DFT results

Calculations on the P-4m2 phase of Si₃Ge with boron substituted for 2.08% of its silicon atoms (7.5×10²⁰ dopants per cm³) (ordered alloy, periodic array of neutral dopants, site beside 4 Si, at the undoped r2SCAN lattice, site symmetry -42m, no spin-orbit coupling) with HSE06 on r2SCAN geometries (remark: not checked against measurements; another form is close in energy, and other methods may prefer it) yield a dopant-induced VB edge shift (host-core reference) of 0.123 eV, a Bloch character retained by the valence band edge of 99 %, a percentage contribution of boron to the valence band maximum (VBM) of 1.9 %, a CBM energy of the doped crystal relative to the pristine CBM, after alignment at the host cores of 0.031 eV, a spectral weight retained by the conduction band edge of 99 % and a fraction of the conduction band edge state on boron of 0.0 %.

With TASK on r2SCAN geometries, we obtain for GaAs (space group F-43m) doped with Sn to 1.4×10²¹ cm⁻³ (6.25% substitution of Ga) (periodic array of neutral dopants, at the undoped r2SCAN lattice, no spin-orbit coupling) (remark: not checked against measurements) a dopant-induced VB edge shift (host-core reference) of -0.056 eV, a Bloch character retained by the valence band edge of 99 %, a percentage contribution of tin to the valence band maximum (VBM) of 1.6 %, a CBM energy of the doped crystal relative to the pristine CBM, after alignment at the host cores of -0.149 eV, a spectral weight retained by the conduction band edge of 93 % and a fraction of the conduction band edge state on tin of 6.7 %.

Calculations on GaAs (F-43m) with Si on 3.12% of the As sites (6.9×10²⁰ cm⁻³) (periodic array of neutral dopants, at the undoped r2SCAN lattice, no spin-orbit coupling) with HSE06 on r2SCAN geometries (remark: not checked against measurements) yield a dopant-induced VB edge shift (host-core reference) of 0.121 eV, a Bloch character retained by the valence band edge of 97 %, a percentage contribution of silicon to the valence band maximum (VBM) of 3.5 %, a CBM energy of the doped crystal relative to the pristine CBM, after alignment at the host cores of 0.086 eV, a spectral weight retained by the conduction band edge of 95 % and a fraction of the conduction band edge state on silicon of 0.7 %.

With DFT (r2SCAN), we obtain for F-doped SnO₂ (P42/mnm, 1.56% of O sites substituted, 8.6×10²⁰ cm⁻³) (periodic array of neutral dopants, at the undoped r2SCAN lattice, no spin-orbit coupling) (remark: not checked against measurements) a dopant-induced VB edge shift (host-core reference) of -0.031 eV, a Bloch character retained by the valence band edge of 97 %, a percentage contribution of fluorine to the valence band maximum (VBM) of 0.1 %, a CBM energy of the doped crystal relative to the pristine CBM, after alignment at the host cores of -0.082 eV, a spectral weight retained by the conduction band edge of 99 % and a fraction of the conduction band edge state on fluorine of 0.4 %.

With TASK on r2SCAN geometries, we obtain for gallium-doped SiGe (F-43m) with a dopant concentration of 3.7×10²⁰ atoms/cm³ (1.56% of the silicon replaced) (ordered alloy, periodic array of neutral dopants, at the undoped r2SCAN lattice, no spin-orbit coupling) (remark: not checked against measurements) a dopant-induced VB edge shift (host-core reference) of 0.075 eV, a Bloch character retained by the valence band edge of 96 %, a percentage contribution of gallium to the valence band maximum (VBM) of 2.3 %, a CBM energy of the doped crystal relative to the pristine CBM, after alignment at the host cores of 0.031 eV, a spectral weight retained by the conduction band edge of 99 % and a fraction of the conduction band edge state on gallium of 0.4 %.

Calculations on GaN (P63mc) with O on 2.78% of the N sites (1.2×10²¹ cm⁻³) (periodic array of neutral dopants, at the undoped r2SCAN lattice, no spin-orbit coupling) with LAK on r2SCAN geometries (remark: not checked against measurements) yield a dopant-induced VB edge shift (host-core reference) of -0.053 eV, a Bloch character retained by the valence band edge of 95 %, a percentage contribution of oxygen to the valence band maximum (VBM) of 0.4 %, a CBM energy of the doped crystal relative to the pristine CBM, after alignment at the host cores of -0.196 eV, a spectral weight retained by the conduction band edge of 96 % and a fraction of the conduction band edge state on oxygen of 2.3 %.

Calculations on InGaZnO4 (R3m) with W on 11.1% of the Zn sites (1.4×10²¹ cm⁻³) (crystal with Ga and Zn in separate layers, periodic array of neutral dopants, at the undoped r2SCAN lattice, site symmetry m, no spin-orbit coupling) with LAK on r2SCAN geometries (remark: not checked against measurements) yield a dopant-induced VB edge shift (host-core reference) of -0.212 eV, a Bloch character retained by the valence band edge of 61 %, a percentage contribution of tungsten to the valence band maximum (VBM) of 0.4 %, a difference in valence band edge energy between spin channels (minority minus majority) of 0.006 eV, a CBM energy of the doped crystal relative to the pristine CBM, after alignment at the host cores of -0.060 eV and a spectral weight retained by the conduction band edge of 99 %.

With LAK on r2SCAN geometries, we obtain for carbon-doped GaAs (F-43m) with a dopant concentration of 3.4×10²⁰ atoms/cm³ (1.56% of the arsenic replaced) (periodic array of neutral dopants, at the undoped r2SCAN lattice, no spin-orbit coupling) (remark: not checked against measurements) a dopant-induced VB edge shift (host-core reference) of 0.019 eV, a Bloch character retained by the valence band edge of 99 %, a percentage contribution of carbon to the valence band maximum (VBM) of 1.0 %, a CBM energy of the doped crystal relative to the pristine CBM, after alignment at the host cores of -0.088 eV, a spectral weight retained by the conduction band edge of 85 % and a fraction of the conduction band edge state on carbon of 2.4 %.

Calculations on hexagonal GaN (P63mc) in which Ge substitutes for 2.08% of the Ga (dopant concentration 9.2×10²⁰ cm⁻³) (periodic array of neutral dopants, at the undoped r2SCAN lattice, no spin-orbit coupling) with TASK on r2SCAN geometries (remark: not checked against measurements) yield a dopant-induced VB edge shift (host-core reference) of -0.040 eV, a Bloch character retained by the valence band edge of 98 %, a percentage contribution of germanium to the valence band maximum (VBM) of 0.1 %, a CBM energy of the doped crystal relative to the pristine CBM, after alignment at the host cores of -0.101 eV, a spectral weight retained by the conduction band edge of 99 % and a fraction of the conduction band edge state on germanium of 1.7 %.

With DFT (r2SCAN), we obtain for hexagonal GaN (P63mc) in which O substitutes for 1.39% of the N (dopant concentration 6.1×10²⁰ cm⁻³) (periodic array of neutral dopants, at the undoped r2SCAN lattice, no spin-orbit coupling) (remark: not checked against measurements) a dopant-induced VB edge shift (host-core reference) of -0.036 eV, a Bloch character retained by the valence band edge of 99 %, a percentage contribution of oxygen to the valence band maximum (VBM) of 0.2 %, a CBM energy of the doped crystal relative to the pristine CBM, after alignment at the host cores of -0.102 eV, a spectral weight retained by the conduction band edge of 98 % and a fraction of the conduction band edge state on oxygen of 1.2 %.

With HSE06 on r2SCAN geometries, we obtain for 3C-SiC (F-43m) with P on 1.56% of the Si sites (7.6×10²⁰ cm⁻³) (periodic array of neutral dopants, at the undoped r2SCAN lattice, no spin-orbit coupling) (remark: not checked against measurements) a dopant-induced VB edge shift (host-core reference) of -0.021 eV, a Bloch character retained by the valence band edge of 98 %, a percentage contribution of phosphorus to the valence band maximum (VBM) of 0.3 %, a CBM energy of the doped crystal relative to the pristine CBM, after alignment at the host cores of -0.061 eV, a spectral weight retained by the conduction band edge of 100 % and a fraction of the conduction band edge state on phosphorus of 2.4 %.

Calculations on nitrogen-doped SiGe (F-43m) with a dopant concentration of 7.3×10²⁰ atoms/cm³ (3.12% of the silicon replaced) (ordered alloy, periodic array of neutral dopants, at the undoped r2SCAN lattice, no spin-orbit coupling) with DFT (r2SCAN) (remark: not checked against measurements) yield a dopant-induced VB edge shift (host-core reference) of -0.054 eV, a Bloch character retained by the valence band edge of 94 %, a percentage contribution of nitrogen to the valence band maximum (VBM) of 1.9 %, a CBM energy of the doped crystal relative to the pristine CBM, after alignment at the host cores of 0.036 eV, a spectral weight retained by the conduction band edge of 63 % and a fraction of the conduction band edge state on nitrogen of 2.8 %.

Calculations on Ge (Fd-3m) with N on 0.463% of the Ge sites (2.0×10²⁰ cm⁻³) (periodic array of neutral dopants, at the undoped r2SCAN lattice, no spin-orbit coupling, conduction band edge taken at L) with LAK on r2SCAN geometries (remark: not checked against measurements) yield a dopant-induced VB edge shift (host-core reference) of -0.021 eV, a Bloch character retained by the valence band edge of 97 %, a percentage contribution of nitrogen to the valence band maximum (VBM) of 0.5 %, a difference in valence band edge energy between spin channels (minority minus majority) of 0.003 eV, a CBM energy of the doped crystal relative to the pristine CBM, after alignment at the host cores of 0.023 eV and a spectral weight retained by the conduction band edge of 88 %.

Calculations on 2H-MoS2 (P63/mmc) with Nb on 4.17% of the Mo sites (7.7×10²⁰ cm⁻³) (bulk layered crystal, periodic array of neutral dopants, at the undoped r2SCAN+rVV10 lattice, no spin-orbit coupling) with r2SCAN on r2SCAN+rVV10 geometries (remark: not checked against measurements) yield a dopant-induced VB edge shift (host-core reference) of 0.074 eV, a Bloch character retained by the valence band edge of 97 %, a percentage contribution of niobium to the valence band maximum (VBM) of 2.8 %, a CBM energy of the doped crystal relative to the pristine CBM, after alignment at the host cores of 0.033 eV, a spectral weight retained by the conduction band edge of 97 % and a fraction of the conduction band edge state on niobium of 0.4 %.

Calculations on SiC (polytype 4H, P63mc) with 3.8×10²⁰ cm⁻³ of As impurities at 0.781% occupancy of the C sublattice (periodic array of neutral dopants, site beside 4 Si (hexagonal), at the undoped r2SCAN lattice, site symmetry 3m, no spin-orbit coupling) with DFT (r2SCAN) (remark: not checked against measurements; another form is close in energy, and other methods may prefer it) yield a dopant-induced VB edge shift (host-core reference) of 0.012 eV, a Bloch character retained by the valence band edge of 98 %, a percentage contribution of arsenic to the valence band maximum (VBM) of 1.7 %, a CBM energy of the doped crystal relative to the pristine CBM, after alignment at the host cores of -0.053 eV, a spectral weight retained by the conduction band edge of 92 % and a fraction of the conduction band edge state on arsenic of 1.0 %.

Calculations on P-substituted Si₃Ge (P-4m2 host, 3.12% P occupancy of the Ge sites, 3.8×10²⁰ dopants per cm³) (ordered alloy, periodic array of neutral dopants, at the undoped r2SCAN lattice, no spin-orbit coupling) with DFT (r2SCAN) (remark: not checked against measurements) yield a dopant-induced VB edge shift (host-core reference) of -0.027 eV, a Bloch character retained by the valence band edge of 98 %, a percentage contribution of phosphorus to the valence band maximum (VBM) of 0.5 %, a CBM energy of the doped crystal relative to the pristine CBM, after alignment at the host cores of -0.063 eV, a spectral weight retained by the conduction band edge of 95 % and a fraction of the conduction band edge state on phosphorus of 4.4 %.